First-principles data

| crystal | symmetry | functional | density of states at the Fermi level [per eV per atom] |
|---|---|---|---|
| rhombohedral Ca₃LaPt₈ | R3m | DFT-r2SCAN | 0.83 |
| Sc6N5 | C2/m | DFT-r2SCAN | 0.20 |
| LaNiPt | P-6m2 | DFT-r2SCAN | 0.47 |
| monoclinic LaGa₃ | C2/m | DFT-r2SCAN | 0.19 |